First-principles data

## orthorhombic Cs2Se in #62
revPBE+D3(BJ) results
remark: doubtful: it includes the strain energy of another functional's geometry
heat of formation: -1.1 eV/atom